DFT-LDA run on Pd2Ni6N, thin film exposing the (111) face, around 8 Å in thickness, indices relative to the ordered structure's axes, outermost Ni exchanged for Co finished: net magnetic moment μ = 0.63 μ_B/atom
HSEsol run on ZnVO3 [No. 62], (001) surface, slab thickness = 5.0 Å finished: maximum atom-resolved spin moment = 0.789 Bohr magnetons
SCAN+rVV10 run on Mn [No. 223] finished: DOS near EF (about ±0.2 eV) = 1.618 states/eV per atom
DFT-LDA run on Ba2PtAl2 [No. 166], (11-20) surface, slab thickness = 6.4 Å (remark: doubtful: it includes the strain energy of another functional's geometry) finished: γ_surf = 0.91 J/m2
PBEsol+DMFT run on quaternary Heusler MnFeCoSi finished: maximum PM-phase persistent d-shell moment = 3.004 Bohr magnetons, maximum short-time (τ = 0) d-shell moment = 3.272 Bohr magnetons
rMS-RPBEl run on CaY2Te3, thin film exposing the (010) face, about 9 Å thick, with lead in place of the outermost calcium finished: computed band gap = 0.00 eV
rev-vdW-DF2 run on Sb7As [No. 42] (remark: doubtful: the cell and its end members may not have kept one structure) finished: mixing energy relative to Sb and As in the Imma structure = 9.159 meV per atom
DFT (PBEsol) run on A15 W, (110) surface, slab thickness = 8.0 Å finished: workfunction = 4.66 eV [observed: W (bcc, Im-3m): work function = 5.25 eV (single crystal, (110) face, field emission retarding potential)]